Simulation summary

DFT (PBEsol) predicts that Ta3NbC4 in I4/mmm has a volume of 11.0 Å³ per atom. DFT (PBE) predicts that Nb2P3Ta in P2/m (remark: doubtful: it includes the strain energy of another functional's geometry) has a ΔE_f of -0.61 eV atom⁻¹. HSE06@PBE gives ordered ZnS0.5Se0.5 in P-4m2 ((110)-plane biaxial strain: +1.5%) a theoretical band gap of 2.37 eV. DFT (PBEsol) predicts that 21R-silicon carbide in R3m (ε_[1-100] = +0.75%, uniaxial) has a strain averaged over the two transverse directions of -0.112 %. PET-MAD-S 1.6 (machine-learned potential) gives GeO2 in I-4m2 (+2% biaxial strain in the (100) plane) an energy relative to the unstrained structure of 2.069 meV/atom and a ⟨σ_∥⟩ (tension positive) of 0.885 GPa. DFT (PBEsol) predicts that Au3In4Sn2 in P-3m1 (ε_[0001] = +0.75%, uniaxial) has a DOS within ~0.2 eV of E_F of 0.353 states/eV per atom, an energy relative to the unstrained structure of 0.187 meV/atom and a uniaxial stress (+ tensile, − compressive) of 0.485 GPa. r2SCAN meta-GGA gives Pb2Se2VO8Cl in P21 (+2.25% shear strain between [010] and [100]) a theoretical band gap of 1.55 eV. Measurements on unstrained Pb2Se2VO8Cl (monoclinic) find a band gap of 2.41 eV. PET-OMat-S (machine-learned potential) predicts that ordered AlAs0.25P0.25Sb0.5 in Fmm2 has a G_Hill of 34.61 GPa, a Young's modulus (Voigt–Reuss–Hill average) of 86.98 GPa, a Γ-point frequency of the computational cell's topmost phonon branch of 395.2 cm⁻¹, an energy measured from that of the Pm ordering with an unlike-pair fraction of 46% of -0.941 meV/atom, a Voigt-Reuss-Hill Poisson ratio ν_VRH of 0.257 and a H_V (empirical estimate) of 5.226 GPa. DFT (PBEsol) predicts that cesium hexafluoroniobate (CsNbF6) in R-3 (ε = -1.5% along [0001], all other strain components zero) (remark: without LO-TO splitting) has an ω_max(Γ) of 657 cm⁻¹. DFT (PBE) gives a sheet of MoTe2 (+1% biaxial strain in its plane) a VBM depth below vacuum of 4.88 eV. PET-OMAD-S (machine-learned potential) predicts that Ga5N6Y in P2/m (remark: without LO-TO splitting) has an ω_max(Γ) of 663 cm⁻¹. TPSS predicts that KLiTa2O6 in R32 (remark: doubtful: it includes the strain energy of another functional's geometry) has a ΔE_f of -2.62 eV atom⁻¹. GFN1-xTB (tight binding) predicts that ordered Zr0.25Ti0.75O2 in Cm ((100)-plane biaxial strain: -3%) has a volume of 11.0 Å³ per atom. optB88-vdW predicts that C5Ge3 in Cm has a volume of 13.2 Å³ per atom. DFT (PBE) gives ordered Sn0.5Ge0.5Se0.5Te0.5 in R3m a unit-cell edge length a of 4.247 Å, a lattice parameter c of 21.80 Å, a crystal density of 5.820 g/cm³, an average nearest-neighbor distance ⟨d_NN⟩ of 2.867 Å, a minimum distance from Sn to its nearest neighbors of 2.864 Å and a first-shell Sn bond distance (max.) of 2.864 Å. optB88-vdW predicts that HfSSe in P3m1 (+2% biaxial strain in the (0001) plane) has an energy relative to the unstrained structure of 8.875 meV/atom and a ⟨σ_∥⟩ (tension positive) of 2.863 GPa.